Calculated properties

Within r²SCAN, Ca2ZnSn3 [P63/mmc] is found to have a DOS(E_F) of 0.10 per eV per atom. Within r²SCAN+rVV10, K(NH3)2Cl [C2/c] is found to have a Cl 3p orbital occupancy per atom of 5.7 and a VBM-referenced center of mass of the occupied Cl 3p partial DOS of -0.48 eV.